Simulation summary

Calculations on off-center N_Al in intermetallic Re₂Al (space group I4/mmm) with r2SCAN (remark: not checked against measurements) yield a defect formation energy relative to the lowest-energy N site at the Re-rich limit where a native defect becomes spontaneous of 0.95 eV, a defect formation energy relative to the lowest-energy N site at the Al-rich limit where a native defect becomes spontaneous of 2.78 eV and a formation energy relative to the most stable N site, at the midpoint of the chemical potential range of 1.87 eV.